Computed values

Q: What does r²SCAN+rVV10 with HSE06 band edges give for a bilayer with Mo₀.₂₅W₀.₇₅Te₂ on top of PtTe₂?
A: The CBM of Mo₀.₂₅W₀.₇₅Te₂ relative to PtTe₂ is 0.227 eV.